Calculated properties

PBEsol ΔSCF on r2SCAN geometries run on W(110)/a-Al2O3/W(110) stack with 6.2 extra O atoms per nm², W atom (bonded to 1 H at 1.76 Å and 10 W at 2.62 to 3.21 Å; bonded to the added H; in the electrode's outer plane) at H on O's site (1.5 Å into the amorphous Al2O3 from the electrode's outer plane) in a stack (remark: atoms' shifts narrowly missed their lab check; one small model of the interface; the stack has a lower, rebuilt form; includes a wider rearrangement of the stack; atoms move off their sites) finished: W 4f7/2 core-electron binding energy (CEBE) from the Fermi level, with one-line calibration to experiment = 30.59 eV, W 4f CLS vs. the average BE in the defect-free electrode interior = -0.56 eV, initial-state contribution to the W 4f core-level shift relative to the mean line position inside the electrode without the defect = -0.50 eV, ΔEB(W 4f), final-state component, with zero at the mean line inside the electrode of the defect-free stack = -0.06 eV